Calculated properties

H/Si(001)-(2×1) (fully covered apart from the reacting sites), band of the Ge-Si stretch of SiH3 bonded to Ge (one mode per cell) at the reacting site after the step SiH3CH3(g) → SiH3* + CH3* (at neighbouring atoms of two dimers in one row (bare Ge and bare Ge)), 2.4 nm² cell
functional: DFT (PBEsol)
remark: not checked against measurements; the product may have lower forms
infrared intensity (per cell, field normal to the surface): 0.0 km/mol

low-cristobalite SiO₂(101) (single-silanol coverage: 4.9 nm⁻²), band of the symmetric C-H stretch of CH3 bonded to C (3 modes per cell) at the reacting site after the step O-H* + Hf(NEtMe)4 → O-Hf(NEtMe)3* + HNEtMe, 1.6 nm² cell
functional: rev-vdW-DF2
remark: not checked against measurements; the product may have lower forms
infrared intensity (per cell, field normal to the surface): 3.2 km/mol